Simulation summary

Task: estimate the r2SCAN+rVV10 result for trigonal MnBr₂ [P3̄m1, trigonal] (remark: in its own antiferromagnetic order).
Answer: magnetization M 0.00 μ_B/atom

Task: estimate the HSE06+D3 result for rock-salt CaS.
Answer: calculated band gap Eg 3.29 eV
Experiment gives it a band gap of 4.41 eV.